formula	space group	system	expt.	theory	remark	result
Zr3SiO	Cmcm	-	-	CHGNet 0.3.0 (machine-learned potential)	-	volume 16.8 Å³/atom
TiRuCoGe	F-43m	-	-	DFT-PBEsol	-	volume 12.9 Å³/atom
La6GeP2Te3	P-1	neutral Ge-on-P antisite defect, 36-atom supercell	-	DFT-r2SCAN	-	density of states within about 0.4 eV of the Fermi level 0.344 states/eV per atom
KCdCO3F	P-6c2	neutral Cd-site vacancy, 42 atoms per supercell, pure elements as reference	-	DFT-PBEsol	doubtful	formation energy 4.96 eV
Ir4Ni5	I4/mmm	neutral Ir vacancy, 27-atom cell, Ni-rich	-	DFT-PBEsol	-	formation energy 2.21 eV
Hf2Ti4In3	C2/m	neutral In-on-Ti antisite (next to 2 Hf, 4 In and 6 Ti), 27-atom cell	-	r2SCAN+SOC	-	density of states within about 0.4 eV of the Fermi level 0.781 states/eV per atom
In6GaSb7	P1	neutral Sb-on-In antisite defect (site 6 of 6), 28 atoms per supercell, pure elements as reference	-	DFT-r2SCAN	doubtful	formation energy 1.72 eV
Cd2Zn5S5Te2	R3m	-	-	M05-2X	-	calculated widest gap near the Fermi level 3.367 eV; calculated gap between filled and empty levels 3.367 eV
Li2MgRuO4	P2/m	neutral Li-on-Ru antisite defect, 32 atoms per supercell, pure elements as reference	-	DFT-r2SCAN	-	formation energy -0.99 eV
Cs4KCuBi2	R-3m	-	-	DFT-r2SCAN	-	formation energy -0.39 eV/atom
CsRbOsO4	I-4	-	-	DFT (LDA)	doubtful: it includes the strain energy of another functional's geometry	energy of mixing from Rb2OsO4 and Cs2OsO4 in the I-42m structure 0.257 meV/atom
AlInGe2O7	Imma	-	-	DFT-PBEsol	doubtful	hole mass (harmonic mean over directions) 1.541 m_e
L10 CoNi	P4/mmm	(110) surface, 3.4 Å film	-	DFT-PBEsol	-	work function 4.91 eV
Y4SnSiS2	I-4m2	-	-	DFT-HSE06	-	longitudinal speed of sound in a polycrystal 5.351 km/s; transverse speed of sound in a polycrystal 3.181 km/s; elastic Debye temperature 361.1 K
SnGe4SiN8	F-43m	-	-	DSH	-	calculated widest gap near the Fermi level 3.735 eV; calculated gap between filled and empty levels 3.735 eV
Ga2Al3N5	I-4m2	substitutional Pb on the Al site (site 1 of 2), site fraction 1/15	-	DFT-r2SCAN	-	substitution energy 6.63 eV
LaY5N6	C2/m	substitutional Sr on the Y site (site 2 of 3), site fraction 1/20	-	vdW-DF2	doubtful: it includes the strain energy of another functional's geometry	substitution energy 2.79 eV
Cd2ZnWO6	P21/c	substitutional Sb on the Zn site, site fraction 1/4	-	DFT-HSE06	-	substitution energy 3.39 eV
Y3CuZn2	P4/mmm	-	-	AM05	-	density of states within about 0.4 eV of the Fermi level 0.889 states/eV per atom
RuRhNiAl3	P4mm	substitutional Ga on the Al site (next to 6 Al, 4 Ni and 4 Ru), site fraction 1/12	-	DFT-HSE06	-	density of states within about 0.4 eV of the Fermi level 0.188 states/eV per atom
In4AlSb5(100) surface	I-4m2	4.6 Å thin film	-	DFT-r2SCAN	-	calculated band gap 1.32 eV
Cd2Zn3S2Se3	Imm2	substitutional Sb on the Zn site (next to 2 S and 2 Se), site fraction 1/9	-	DFT-r2SCAN	-	calculated widest gap near the Fermi level 1.031 eV; calculated gap between filled and empty levels 0.000 eV
NaAgPbSe2	P2/c	-	-	DFT-PBEsol	-	mean electron effective mass 0.27 m_e
Mg6MnGa2(10-10) surface	P-62m	20.8 Å thin film	-	DFT-HSE06	not the ground state	density of states within about 0.2 eV of the Fermi level 0.392 states/eV per atom; spin polarisation near the Fermi level -13.80 %; largest spin moment on one atom 4.480 μB
Ga8Se3S5	P1	neutral Se-site vacancy (site 1 of 3), 32 atoms per supercell, pure elements as reference	-	PBEsol+D3(BJ)	doubtful: it includes the strain energy of another functional's geometry	formation energy 2.70 eV
Ta2BSe2	-	P substituting for Se in a sheet, 1 in 14	-	r2SCAN+D3(BJ)-ATM	doubtful	work function 5.24 eV
Ba2CuZnO4	P4/mmm	Li substituting for Cu, 1 in 4	-	DFT-HSE06	-	density of states within about 0.4 eV of the Fermi level 0.039 states/eV per atom
HfTiMnRu	F-43m	-	-	DFT-r2SCAN	doubtful	net magnetic moment 0.18 μB/atom
lead sulphide(010) surface	P21/m	6.0 Å thin film	PbS (Fm-3m): electron affinity = 4.6 eV (300 K)	DFT-HSE06	-	electron affinity 3.94 eV
Sc3Sb2Te	C2/m	-	-	HSEsol	-	density of states within about 0.4 eV of the Fermi level 0.306 states/eV per atom
Mn4GaAl5(100) surface	C2/m	17.7 Å thin film	-	AM05	-	work function 4.23 eV
Ag4Cu	-	(0001)-oriented slab, film thickness ~11 Å, {111}-oriented with respect to the parent cubic axes, Li in place of the outermost Ag	-	DFT-HSE06	-	calculated band gap 0.00 eV